1. bare (110) face of tungsten, reaction Hf(NMe2)4 → Hf(NMe2)3* + NMe2* (Hf(NMe2)4 = tetrakis(dimethylamido)hafnium), 10 Pa gas pressure, 1.13 nm² cell: transition-state theory on optB88-vdW//r2SCAN+rVV10 (remark: r2SCAN+rVV10 missed its lab check on sticking probabilities; a higher saddle may lie on the way; with estimated vibrations) base-10 logarithm of the unimolecular rate constant from the adsorbed state in s⁻¹ at 250 °C 9.0
2. HfO2(-111) (monoclinic, fluorinated, F coverage 18.3 nm⁻²), Hf atom (bonded to 4 Cl, and to 2 F of the surface) of intact adsorbed HfCl4, 0.76 nm⁻² coverage: r2SCAN ΔSCF on r2SCAN+rVV10 geometries (remark: its lab check passed, but had no case like this; the surface is metastable, as it has a lower form; partly dissociated, with a bond stretched by over 18%; a bond of the surface opens; less sure for a transition metal in a compound) XPS chemical shift of Hf 4f7/2 from the substrate component -0.14 eV, Hf 4f7/2 initial-state shift vs. the substrate line -0.51 eV, ΔBE_final(Hf 4f7/2) vs. substrate peak 0.37 eV